At the HISS+SOC level, the (100) IrY2Si2 surface (P4/mbm, no. 127) (9.7 Å slab) shows a work function of 3.43 eV.
According to r²SCAN, a film with its surfaces parallel to the (10-10) planes of GaZnNi4Hf2 (≈10 Å thick, Ni → Pt substitution at the outermost Ni sites) has a work function of 4.18 eV.
According to r²SCAN, the (100) Co2Sc2Si surface (Immm, no. 71) (7.5 Å slab) has a work function of 3.73 eV.
According to r²SCAN, the (11-20) surface of FeCo2 (P-3m1) (7.9 Å film) has a work function of 4.85 eV.
At the r²SCAN level, the (110) GaCuHfSc surface (F-43m, no. 216) (4.6 Å slab) shows a work function of 3.64 eV.
At the optB88-vdW level, the (11-20) BaGeAs surface (P-6m2, no. 187) (18.3 Å slab) shows a work function of 3.34 eV.
At the HSE06 level, the (110) RhWV2 surface (P4/mmm, no. 123) (4.3 Å slab) shows a work function of 4.42 eV.
According to BLYP, a film with its surfaces parallel to the (001) planes of Al2Cu3Au2 (about 13 Å thick, orientation given in the ordered crystal's axes, with indium in place of the outermost aluminum) has a work function of 3.75 eV.
According to PBEsol, the (110) TlCdLi2 surface (F-43m, no. 216) (4.8 Å slab) (remark: doubtful) has a work function of 3.75 eV.
At the PBEsol level, the (111) surface of VRh3 (Pm-3m) (6.5 Å film) shows a work function of 5.20 eV.
According to PBEsol, the (100) surface plane of NiBi (nickel bismuthide) (Cmcm, no. 63) (5.5 Å slab) has a work function of 4.24 eV.
At the r²SCAN level, the (110) GaIn2Mg surface (I-4m2, no. 119) (4.4 Å slab) shows a work function of 4.05 eV.
At the HSE06 level, the (110) CoRuMgSi surface (F-43m, no. 216) (8.2 Å slab) shows a work function of 4.03 eV.
According to r²SCAN, the (110) surface of NbRu5Al4 (P4/mmm) (6.4 Å film) has a work function of 4.73 eV.
According to HISS, the (10-10) Pd4Sc3Mg2 surface (P-3m1, no. 164) (7.9 Å slab) has a work function of 3.51 eV.
At the PBEsol level, the (100) surface of Mg4Ag3 (I4/mmm) (5.0 Å film) shows a work function of 3.75 eV.
According to HSE06, a sheet of ZrReSe4 (C2/m) (1 layer) has a work function of 5.53 eV.
According to r2SCAN+rVV10, the (11-20) PtCaAs surface (P-6m2, no. 187) (10.5 Å slab) has a work function of 4.15 eV.
According to LDA, the (001) IrSrSi surface (P2_13, no. 198) (9.7 Å slab) has a work function of 1.70 eV.
At the LDA level, a film with its surfaces parallel to the (001) planes of TaZrSi (about 7 Å thick, orientation given in the ordered crystal's axes, with niobium in place of the outermost zirconium) shows a work function of 4.15 eV.
At the SOGGA level, the (11-20) Zr4Sb2AsP surface (P-3m1, no. 164) (3.8 Å slab) shows a work function of 4.58 eV.
At the LDA level, the (100) Al4Mo surface (I4/m, no. 87) (9.8 Å slab) shows a work function of 4.71 eV.
According to HSE06, neutral tantalum on the molybdenum site (Ta_Mo) in a sheet of MoTaSe4 (36 atoms per supercell) has a work function of 5.69 eV.
According to PBEsol, the (11-20) AgPtRu2 surface (R3m, no. 160) (4.1 Å slab) has a work function of 4.69 eV.
At the r2SCAN+SOC level, the (101) surface of Ta4Pt5Zn (P4/mmm) (11.1 Å film) shows a work function of 4.46 eV.
According to PBEsol, the (10-10) ZnRh2Y3Mg3 surface (P-62m, no. 189) (19.2 Å slab) has a work function of 3.16 eV.
At the HSE06 level, the (100) surface of Hf5N4 (I4/m) (14.2 Å film) shows a work function of 2.73 eV.
According to WC, a film with its surfaces parallel to the (10-10) planes of FeB2 (iron diboride) (≈10 Å thick, Fe → Ru substitution at the outermost Fe sites) has a work function of 4.69 eV.
At the HSEsol level, the (110) InNiCoHf surface (F-43m, no. 216) (8.7 Å slab) (remark: doubtful) shows a work function of 4.45 eV.
According to LDA, the (110) InCuAg4 surface (P4/mmm, no. 123) (6.3 Å slab) has a work function of 4.63 eV.
According to r2SCAN+SOC, the (100) surface of Ca5LaN4 (C2/m) (7.6 Å film) has a work function of 3.17 eV.
According to r²SCAN, the (001) PdV surface (P4/nmm, no. 129) (17.8 Å slab) has a work function of 4.84 eV.